First-principles data

According to HSE06+BSE, H2CdF4 (C2/m, No. 12) has a binding energy of the first direct exciton of 1.179 eV and an index of refraction at 589 nm (excitons included) of 1.521. At the HSE06+BSE level, MoCa2O5 (C2, No. 5) shows a binding energy of the first direct exciton of 1.944 eV, an energy of the first bright exciton of 3.076 eV and an index of refraction at 589 nm (excitons included) of 1.990.